DFT results

La2FeCoSi2 [P-4m2] was studied in DFT (r2SCAN), where its La-site Vzz equals 2.95 ×10²¹ V/m², its electric field gradient asymmetry η at the lanthanum nucleus equals 0.48, its magnitude of CQ(La) equals 14.7 MHz, its maximum lanthanum nuclear quadrupole resonance (NQR) frequency equals 3.08 MHz, its Fe-site Vzz equals -2.68 ×10²¹ V/m² and its electric field gradient asymmetry η at the iron nucleus equals 0.00.
Within r2SCAN+SOC, PbTlTeI [R3m] is found to have a valence-band spin splitting of 110 meV, a valence-band spin-splitting coefficient α of 1.6 eV Å, a spin splitting of the conduction band of 530 meV and a linear spin-splitting coefficient of the conduction band of 3.0 eV Å.